First-principles data

## Ba4CaSn3O12 in Im-3m, neutral C interstitial, 40-atom cell, from the pure elements
PBEsol results
remark: doubtful
defect formation energy: -5.02 eV

## In5 Pd1 Zr1 in P4/mmm, #123, neutral Zr_Pd defect, 28-atom simulation cell, with respect to the elemental phases
PET-OMAD-S (machine-learned potential) results
defect formation energy: 1.67 eV

## La8AsTe4S3 in R-3m, neutral La vacancy (next to 1 As, 2 S and 3 Te), 32-atom cell, from the pure elements
HSE06 results
remark: doubtful: it includes the strain energy of another functional's geometry
defect formation energy: 2.70 eV

## As3 Ga5 N2 in C2, #5, neutral V_N defect, 30-atom simulation cell, with respect to the elemental phases
r²SCAN+D3(BJ) results
defect formation energy: 2.43 eV

## CaIn2PbCl6 in R3, neutral In interstitial, 30-atom cell, from the pure elements
PBEsol results
defect formation energy: 1.23 eV

## Ag1 Pd7 in Fm-3m, #225, neutral V_Pd defect (next to 2 Ag and 10 Pd), Ag-rich limit, 32-atom supercell
PBEsol results
remark: doubtful
defect formation energy: 1.39 eV

## Ag1 Pt6 W1 in P4/mmm, #123, neutral V_Pt defect (next to 8 Pt and 4 W), 32-atom simulation cell, with respect to the elemental phases
PBEsol results
defect formation energy: 1.57 eV

## Cd4 Hf1 O8 Sn1 in P2/m, #10, neutral V_Cd defect (site 2 of 2), 28-atom simulation cell, with respect to the elemental phases
SevenNet-l3i5 (machine-learned potential) results
defect formation energy: 3.84 eV

## Ag1 Au1 Cu4 Sn2 in Amm2, #38, neutral Cu_Au defect, 32-atom simulation cell, with respect to the elemental phases
BEEF-vdW results
remark: doubtful: it includes the strain energy of another functional's geometry
defect formation energy: -0.10 eV

## Ag6 Mg1 Y1 in C2/m, #12, neutral V_Ag defect (next to 8 Ag, 1 Mg and 3 Y), 32-atom simulation cell, with respect to the elemental phases
r²SCAN+SOC results
remark: doubtful: it includes the strain energy of another functional's geometry
defect formation energy: 0.75 eV

## Ta3Nb5P8 in Amm2, neutral Ta vacancy (site 1 of 2), 32-atom cell, from the pure elements
rev-vdW-DF2 results
remark: doubtful: it includes the strain energy of another functional's geometry
defect formation energy: 4.39 eV

## CSi7 in P-4m2, neutral C vacancy, 32-atom cell, C-rich
PET-OMat-S (machine-learned potential) results
defect formation energy: 0.78 eV

## Al4 Ba1 Se7 in Pc, #7, neutral V_Se defect (site 4 of 7), 24-atom simulation cell, with respect to the elemental phases
HSE06 results
defect formation energy: 3.03 eV

## Ga1 In5 P4 Sb2 in Cm, #8, neutral Sb_In defect (site 3 of 5), 36-atom simulation cell, with respect to the elemental phases
LDA results
remark: doubtful: it includes the strain energy of another functional's geometry
defect formation energy: 1.62 eV

## Al5 Ga1 In1 P7 in R3m, #160, neutral P_Al defect (site 3 of 5), 42-atom simulation cell, with respect to the elemental phases
PBEsol results
defect formation energy: 2.82 eV

## Ge3 Sb2 Se3 Te3 in P1, #1, neutral V_Te defect (next to 6 Sb), 33-atom simulation cell, with respect to the elemental phases
PBEsol results
remark: doubtful: it includes the strain energy of another functional's geometry
defect formation energy: 1.52 eV

## As1 Nb3 P5 Ta3 in Cm, #8, neutral P_Ta defect (site 1 of 3), 36-atom simulation cell, with respect to the elemental phases
HSE06 results
remark: doubtful: it includes the strain energy of another functional's geometry
defect formation energy: 4.72 eV

## Mg3 Sn1 Zn8 in P3m1, #156, neutral Mg_Zn defect (site 2 of 4), 36-atom simulation cell, with respect to the elemental phases
r²SCAN results
defect formation energy: 0.10 eV

## Cl6 Cs2 Os1 in Fm-3m, #225, neutral V_Cs defect, 36-atom simulation cell, with respect to the elemental phases
PBEsol results
defect formation energy: 3.97 eV

## Hf2 Te6 Ti1 in R-3, #148, neutral Cu_i defect, 36-atom simulation cell, with respect to the elemental phases
r²SCAN+D3(BJ)-ATM results
defect formation energy: 0.56 eV

## Hf3ZrN4 in R3m, neutral N vacancy (site 3 of 4), 32-atom cell, from the pure elements
r²SCAN results
defect formation energy: 3.99 eV

## MgTi2Sn in P4/mmm, neutral Ti-on-Sn antisite, 32-atom cell, from the pure elements
LDA results
remark: doubtful: it includes the strain energy of another functional's geometry
defect formation energy: 1.72 eV

## As3 Sc10 Se3 in P31m, #157, neutral V_Sc defect (5-fold site), 48-atom simulation cell, with respect to the elemental phases
PBEsol results
defect formation energy: 1.65 eV

## Sc3 Te4 in Pbam, #55, neutral V_Te defect (4-fold site), Sc-rich limit, 28-atom supercell
LDA results
remark: doubtful: it includes the strain energy of another functional's geometry
defect formation energy: 1.65 eV

## As2 Ba4 Cl1 I1 in P2/m, #10, neutral As_i defect, 32-atom simulation cell, with respect to the elemental phases
HSE06 results
remark: doubtful: it includes the strain energy of another functional's geometry
defect formation energy: 0.98 eV

## YCu4P2 in P42/mnm, neutral Y vacancy, 28-atom cell, from the pure elements
PBEsol results
defect formation energy: 3.91 eV

## K2 La1 O6 Ru1 in Fm-3m, #225, neutral V_K defect, 30-atom simulation cell, with respect to the elemental phases
revTPSS results
remark: doubtful: it includes the strain energy of another functional's geometry
defect formation energy: 3.74 eV

## As3 Ga2 In4 Sb3 in Pm, #6, neutral V_As defect (site 3 of 3), 24-atom simulation cell, with respect to the elemental phases
GAM results
remark: doubtful: it includes the strain energy of another functional's geometry
defect formation energy: 1.72 eV

## famatinite-type In0.25Ga0.75P in I-42m, #121, neutral V_In defect, 32-atom simulation cell, with respect to the elemental phases
optPBE-vdW results
defect formation energy: 3.73 eV

## scheelite-type ScVO4, neutral v_V defect, 24-atom simulation cell, with respect to the elemental phases
PBEsol results
defect formation energy: 15.45 eV

## C3 Hf7 in R-3m, #166, neutral V_Hf defect (site 2 of 4), Hf-rich limit, 30-atom supercell
r²SCAN results
defect formation energy: 7.66 eV

## Cu2 Ge1 S4 Sr1 in P3_221, #154, neutral H_i defect, 24-atom simulation cell, with respect to the elemental phases
BEEF-vdW results
remark: doubtful: it includes the strain energy of another functional's geometry
defect formation energy: 1.05 eV